{"compound": "zinc-blende BeSe", "space_group": "F-43m", "system": "neutral Se vacancy, 54-atom cell", "method": "DFT (PBEsol)", "mean outward shift of the defect site's first shell of neighbours [Å]": -0.167, "largest shift of a host atom [Å]": 0.167}
{"compound": "ordered Sn0.5Ge0.25Si0.25", "space_group": "R3m, #160", "system": "neutral Sn on the Si site, cell size N_atoms = 28", "method": "DFT (PBEsol)", "mean outward shift of the defect site's first shell of neighbours [Å]": 0.164, "largest shift of a host atom [Å]": 0.169}
{"compound": "AlGaNAs", "space_group": "P3m1, #156", "system": "neutral Ga on the Al site (4-fold site), cell size N_atoms = 32", "method": "DFT (PBE)", "mean outward shift of the defect site's first shell of neighbours [Å]": 0.011, "largest shift of a host atom [Å]": 0.022}
{"compound": "CoNiAl", "space_group": "P3m1", "system": "neutral Ni vacancy, 27-atom cell", "method": "DFT (PBEsol)", "mean outward shift of the defect site's first shell of neighbours [Å]": -0.017, "largest shift of a host atom [Å]": 0.073}
{"compound": "GeSi2N4", "space_group": "Pm, #6", "system": "neutral Si monovacancy (site 2 of 4), cell size N_atoms = 42", "method": "DFT (PBEsol)", "mean outward shift of the defect site's first shell of neighbours [Å]": 0.124, "largest shift of a host atom [Å]": 0.241}
{"compound": "ordered Sn0.75Ge0.25O2", "space_group": "Cmmm, #65", "system": "neutral Ge on the Sn site (site 1 of 2), cell size N_atoms = 48", "method": "DFT (PBEsol)", "mean outward shift of the defect site's first shell of neighbours [Å]": -0.117, "largest shift of a host atom [Å]": 0.122}
{"compound": "In6P5As", "space_group": "C222, #21", "system": "neutral P monovacancy (site 1 of 3), cell size N_atoms = 24", "method": "r2SCAN meta-GGA", "mean outward shift of the defect site's first shell of neighbours [Å]": -0.151, "largest shift of a host atom [Å]": 0.650}
{"compound": "YNbO4 (yttrium niobate)", "space_group": "P21, #4", "system": "neutral O monovacancy (site 1 of 4), cell size N_atoms = 24", "method": "DFT (PBEsol)", "mean outward shift of the defect site's first shell of neighbours [Å]": 0.029, "largest shift of a host atom [Å]": 0.160}